{"compound": "phosphorus(III) oxide", "space_group": "P2₁/c, no. 14", "method": "r2SCAN+rVV10", "mean electron effective mass [m_e]": 2.20}
{"compound": "Nb₃Sb₂Te₅", "space_group": "I4̄3m, no. 217", "method": "r2SCAN shifted to the HSE06 gap", "direct absorption at 589 nm [per μm]": 28, "efficiency of an ideal solar cell 0.5 μm thick by direct absorption [%]": 25.1}
{"compound": "ErNiSi₃", "space_group": "Cmmm, no. 65", "method": "r2SCAN", "elastic constant (C44) [GPa]": 89.2, "elastic constant (C55) [GPa]": 80.8, "elastic constant (C66) [GPa]": 104}
{"compound": "FrBiS₂", "space_group": "R3̄m, no. 166", "method": "HSE06", "calculated band gap [eV]": 1.86}
{"compound": "BaCa2Au", "space_group": "Cmcm", "method": "r2SCAN", "magnetisation [T]": 0.010, "spin polarisation at Fermi level [%]": -5}
{"compound": "K₃Y₂HfS₆", "space_group": "C2/m, no. 12", "method": "r2SCAN", "plasma frequency [eV]": 2.07, "rms Fermi velocity [×10⁵ m/s]": 3.34, "resistivity times mean free path [×10⁻¹⁶ Ω m²]": 41.5, "lowest plasma frequency [eV]": 1.25, "highest plasma frequency [eV]": 2.37, "resistivity times mean free path along best axis [×10⁻¹⁶ Ω m²]": 32.1}
{"compound": "Na2CaP4O12", "space_group": "P4/nbm", "method": "r2SCAN", "bulk over shear modulus": 1.58, "longitudinal sound speed [km/s]": 6.62, "transverse sound speed [km/s]": 3.88, "mean sound speed [km/s]": 4.30, "Debye temperature [K]": 557, "minimum lattice thermal conductivity [W/(m K)]": 1.5}
{"compound": "Rb2Pa(IO3)6", "space_group": "R-3", "method": "r2SCAN shifted to the HSE06 gap", "refractive index at long wavelengths": 1.88, "electronic permittivity": 3.55, "refractive index at 589 nm": 1.93, "birefringence at long wavelengths": 0.081, "birefringence at 589 nm": 0.073, "onset of direct absorption at 1 per μm [eV]": 5.02}